DFT results

Formula, Symmetry, System, experimental value, Theory, Result
Mo2 O6 V1, P42/mnm, -, -, r²SCAN+U, density 5.70 g cm⁻³; energy relative to the most stable decomposition products 11 meV per atom; total DOS at the Fermi energy 0.20 per eV per atom
N4 Sr4 U1, C2/m, -, -, r²SCAN+rVV10, density 5.27 g cm⁻³; energy relative to the most stable decomposition products 30 meV per atom; energy of cohesion 4.83 eV/atom; total DOS at the Fermi energy 0.19 per eV per atom
O5 Ti1 Y2, Cmc21, -, -, "the study of doping limits (r²SCAN, against HSE06's band edges)", n-type doping limit below the conduction band minimum 0.90 eV; p-type pinning level E_pin − E_VBM 2.15 eV
ordered inverse spinel Zn2SnO4, P4122, -, -, HSE, formation energy from the elements -1.6 eV/atom
Ca3 Cl8 Na2, R-3m, -, -, r²SCAN, average volume per atom 28 Å^3/atom
B1 CeN, -, -, "density = 7.89 g/cm³ (cubic, 298 K), cohesive energy = 293 kcal/mol, or 6.35 eV per atom (six-coordinate structure)", r²SCAN, density 7.81 g cm⁻³; energy of cohesion 6.08 eV/atom; total DOS at the Fermi energy 0.884 per eV per atom
Ag1 Ba2 O4 Y1, P4/mmm, -, -, r²SCAN, net magnetic moment μ 0.0 μB per atom
Ca4 O5 Zn1, I4, -, -, "r²SCAN+U, scaled to measurement", E_em(Mn²⁺) from r²SCAN+U 1.81 eV
Li9 Pd3 Sr1, C2/m, (11-2) surface plane, -, r²SCAN+rVV10, vacuum work function 2.8 eV
TmNi2Ge2, I4/mmm, "(103) surface, no spin", -, r²SCAN, vacuum work function 4.3 eV
Nb3 O12 Ta2, Pbcn, -, -, r²SCAN, formation energy from the elements -2.9 eV/atom
inverse Heusler Fe2CoSi, F-43m, (110) surface plane, -, RPBE, ΔE_H (RPBE) -0.67 eV; ΔE_N (RPBE) -0.54 eV; RPBE adsorption energy difference E_ads(H) − E_ads(N) -0.13 eV
Ge8 Mg3 Y7, P21, -, -, r²SCAN, shear modulus 44 GPa; elastic modulus 111 GPa
ZnMo2O4, Fd-3m, -, -, r²SCAN+U, maximum local magnetic moment 1.74 Bohr magnetons; saturation magnetization 0.00 T; energy by which FM order is favored over the best competing order -226 meV per magnetic atom
Cu2 Si2 Sm1, I4/mmm, -, -, r²SCAN, average volume per atom 16 Å^3/atom
ordered Mg0.2Zn0.8O, P3m1, -, -, DD-RSH-CAM with spin-orbit coupling, computed energy by which the lowest direct gap exceeds the band gap with the DD-RSH-CAM functional 0.00 eV